With HSE06 hybrid DFT, we obtain for BaCaAsH (space group P6<sub>3</sub>mc, no. 186) an electron effective mass m* of 0.96 m₀.
Calculations on Ti<sub>3</sub>NiGe<sub>2</sub>Si<sub>2</sub> (space group Pmm2, no. 25) with DFT (PBEsol) yield a computed energy band gap of 0.00 eV.
Calculations on Ba<sub>6</sub>SbP<sub>5</sub> (space group P31m, no. 157) with GAM yield a directional harmonic mean hole mass ⟨1/m<sub>h</sub>*⟩⁻¹ of 0.709 m₀.
With rSCAN, we obtain for LiCa<sub>2</sub>AgCl<sub>6</sub> (space group R3, no. 146) (+1% isotropic strain within the (0001) plane) a directional harmonic mean hole mass ⟨1/m<sub>h</sub>*⟩⁻¹ of 3.597 m₀.